First-principles data

r2SCAN+rVV10 predicts that an O vacancy near the interface of SiO2 on the polar faces of GaN (3.0 Å into the amorphous SiO2 from interface 1, the Ga face, (0001), of GaN against SiO2, total charge 0, reaction: among the atoms of Si-Si + a free H atom, a step that breaks Ga-O and forms Si-H) (remark: one path at one site in one model; a more direct path may be much lower; a doubtful saddle; no saddle lies above both ends; not checked against measurements) has a relative energy of the transition state, referenced to the neutral site plus a free H atom of -1.31 eV.